Simulation summary

Experimentally, MgO (Fm-3m) has a mean surface energy of 1.2 J/m² (approximate).
Task: estimate the MACE-MPA-0 (machine-learned potential) result for the (110) surface of MgO (F-43m) (16.3 Å film).
Answer: surface energy σ 1.4 J/m2

Experimentally, CdIn2Se4 (P-42m) has a = 5.823 Å (298 K, a = c) and a density of 5.54 g/cm³ (tetragonal pseudocubic).
Task: estimate the DFT-PBEsol result for cadmium indium selenide (P-42m).
Answer: lattice parameter along the a axis 5.782 angstrom, cell length c 5.922 angstrom, calculated density 5.519 g cm⁻³, mean nearest-neighbour distance 2.613 angstrom and average nearest-neighbor distance around In (CN = 4) 2.608 angstrom

Task: estimate the DFT-r2SCAN result for Ti substituting for Hf (15-fold site) in Hf3Co2Si3 (Cmcm) (8.33% Ti).
Answer: lattice parameter along the a axis 3.804 angstrom, cell parameter along the b axis 9.863 angstrom, cell length c 12.66 angstrom, average of the 15 shortest interatomic distances from the doping site 3.013 angstrom and relative change in mean atomic volume -0.731 %

As measured, NbSi2 (P6222) has a work function of 4.18 eV (298 K).
Task: estimate the DFT-r2SCAN result for C40 niobium disilicide (0001) (film thickness 6.6 Å).
Answer: workfunction 4.1 eV

Task: estimate the DFT-PBEsol result for the (100) surface of MnFeB2 (Pmn21) (4.4 Å film).
Answer: calculated band gap 0.0 eV

Q: What does AM05 give for TlPb (11-20) (R-3m) (film thickness 8.6 Å) (remark: doubtful: it includes the strain energy of another functional's geometry)?
A: The surface energy σ is 0.4 J/m2.

Task: estimate the PBE+D3(BJ) result for the neutral magnesium vacancy in α-magnesium dichloride (36-atom supercell at +2% (0001) epitaxial strain).
Answer: average outward movement of the atoms coordinating the defect site 0.022 angstrom and greatest distance moved by any host atom 0.090 angstrom

Q: What does DFT-r2SCAN give for ordered Si0.5Ge2.5N4 (I-4)?
A: The Voigt–Reuss–Hill shear modulus is 119.3 GPa, the Hill-averaged Young's modulus is 303.0 GPa, the frequency of the highest optical mode at Γ in the computed cell is 886.6 1/cm, the Ge3N4–Si3N4 mixing energy (I-43d endmembers as reference) is 3.430 meV atom⁻¹, the VRH Poisson's ratio is 0.270 and the theoretical Vickers hardness (Hv, empirical model) is 18.02 GPa.

Q: What does r²SCAN+D4 give for CuPt-ordered In0.5Ga0.5Sb (11-20) (film thickness 6.7 Å)?
A: The E_vac − E_CBM is 4.6 eV.

Task: estimate the SevenNet-l3i5 (machine-learned potential) result for Si6SnGe5 (P31m).
Answer: longitudinal sound speed in the polycrystalline material 5.208 km s⁻¹, polycrystalline transverse sound velocity 2.889 km s⁻¹ and Debye temperature ΘD from the average sound velocity 337.6 K

Task: estimate the SevenNet-l3i5 (machine-learned potential) result for chlorine substituting for sulfur (site 4 of 4) in TaMo3S8 (P-6m2) (substituted fraction x = 1/24) (remark: doubtful: it includes the strain energy of another functional's geometry).
Answer: substitutional energy 0.3 eV

Q: What does DFT-r2SCAN give for ordered Ge0.5Si0.5O2 (C2221)?
A: The calculated lowest direct band-gap energy E_dir is 4.897 eV.